Calculated properties

When TaMoS2Se2 in P3m1 (at 4.5 GPa) is calculated with PBE+D3(BJ), the DOS(E$_{F}$) is 0.518 states/eV per atom.
We ran WC on a sheet of ReSSe and found that its DOS(E$_{F}$) is 0.483 states/eV per atom.
When Ga$_{2}$ZnNi in P-3m1 (at 6 GPa) is calculated with DFT (PBEsol), the DOS(E$_{F}$) is 0.466 states/eV per atom and the avg. Fermi velocity v$_{F}$ is 8.399 10⁵ m/s.
We ran WC on ZnTi$_{3}$ in Pm-3m and found that its DOS(E$_{F}$) is 0.954 states/eV per atom and its avg. Fermi velocity v$_{F}$ is 2.000 10⁵ m/s.
When CSi$_{3}$ in P-4m2 (at 3 GPa) is calculated with DFT (PBE), the DOS(E$_{F}$) is 0.125 states/eV per atom.
When face-centered cubic copper is calculated with rVV10, the DOS(E$_{F}$) is 0.308 states/eV per atom, the avg. Fermi velocity v$_{F}$ is 10.92 10⁵ m/s, the Voigt–Reuss–Hill shear modulus is 48.17 GPa, the Hill-averaged Young's modulus is 129.3 GPa, the elastic stiffness coefficient c$_{11}$ is 170.0 GPa and the elastic stiffness coefficient c$_{12}$ is 120.7 GPa. As measured, Cu (Fm-3m) has a shear modulus of 45.5 GPa (polycrystal, 293 K), a Young's modulus of 120 GPa (fcc), a C11 of 170 GPa (fcc, single crystal, 298 K) and a C12 of 123 GPa (fcc, single crystal, 298 K).
When TiHfC$_{2}$ in Pmmn is calculated with DFT (PBE), the DOS(E$_{F}$) is 0.148 states/eV per atom.
When TaNbCN in Cm is calculated with r2SCAN meta-GGA, the DOS(E$_{F}$) is 0.512 states/eV per atom and the avg. Fermi velocity v$_{F}$ is 3.686 10⁵ m/s.